{"compound": "bixbyite In2O3", "system": "substitutional Y on the In site (Y_In), charge +1, spin 1/2, on the In site with 6 O at a mean 2.19 Å, about C2 symmetry, nucleus: In with 5 O at 2.10 to 2.20 Å, 2.53 Å from the atom with the most spin, mean of 2 alike", "method": "HSE06", "remark": "the isotropic part lacks core polarization", "principal ¹¹⁵In hyperfine coupling constant of smallest magnitude [MHz]": -138, "indium-115 hyperfine tensor eigenvalue with the second-largest absolute value [MHz]": -141, "largest-magnitude principal value of the ¹¹⁵In hyperfine tensor [MHz]": -142}